Simulation summary

Q: What does rev-vdW-DF2 give for Hf(HI)(NH)I₂ on the mixed hafnium/nitrogen-terminated HfN (100) surface (remark: the program warned about an electronic state)?
A: The shortest interfacial Hf–N bond, adsorbate Hf to surface N is 2.15 angstrom, the shortest Hf(adsorbate)–Hf(surface) bond length is 3.08 angstrom, the shortest interfacial I–Hf bond, adsorbate I to surface Hf is 2.97 angstrom, the shortest interfacial N–Hf bond, adsorbate N to surface Hf is 2.10 angstrom, the maximum Hf–I bond distance in the adsorbate is 3.02 angstrom and the intra-adsorbate I–H bond length is 1.86 angstrom.